Simulation summary

An O atom (bonded to 3 In; 3.13 Å from the defect) at interstitial H (charge -1; as a hydroxyl; nearest metals Ga at 2.5 Å, In at 2.7 Å, In at 2.9 Å, In at 2.9 Å and In at 2.9 Å) in a-InGaZnO (In:Ga:Zn = 10:1:1) was studied in HSE06 on r2SCAN geometries (remark: such values missed their lab check; a learned potential made the glass; metals trap two of the electrons, and in HSE06 such forms are almost never as stable as charge +1), where its C_Q(¹⁷O) equals 5.09 MHz.
Within r2SCAN+rVV10, regular aluminum-oxygen bond near the interface of amorphous Al2O3 on amorphous SiO2 (0.6 Å into the amorphous Al2O3 from interface 1, total charge 0, reaction: among the atoms of Al-O + HF, a step that breaks Al-O, Al-O, Al-F and O-H and forms Al-F, Al-F, O-H and O-H) (remark: one path at one site in one model; not checked against measurements) is found to have a ΔEIS vs. neutral site + HF(g) of -1.42 eV and a final-state energy relative to the isolated neutral site and gas-phase HF of -0.95 eV.